At the MACE-MPA-0 (machine-learned potential) level, a Ni₃In₂(101̄0) slab [P6₃/mmc, No. 194] (9.0 Å film) shows an E_surf of 1.1 J m-2.